{"compound": "HfGaAl", "space_group": "P4/nmm, #129", "system": "(100) face, slab thickness = 9.6 Å", "method": "LDA", "density of states within about 0.2 eV of the Fermi energy [states/eV per atom]": 0.602}